Simulation summary

r2SCAN gives Ta2O5 (#65) (+1% (100) biaxial strain) a lattice parameter a of 3.818 angstrom, a b lattice parameter of 13.19 angstrom, a lattice parameter c of 3.903 angstrom, a density ρ of 7.467 g/cm³, a mean NN distance of 1.943 angstrom and a shortest O–neighbor distance in the first coordination shell of 1.909 angstrom. Experimentally, unstrained Ta2O5 (rhombic) has a density of 8.2 g/cm³.
HSE06@PBE predicts that a sheet of InTe (fixed InSe cell) has an electron affinity χ of 3.38 eV.